1. Ag₆Sr₅Te₂ (No. 164): r2SCAN+rVV10 atomic volume 29.8 Å³/atom
2. GeOCl₂ (No. 36): DFT (r2SCAN) net magnetization 0.00 μB/atom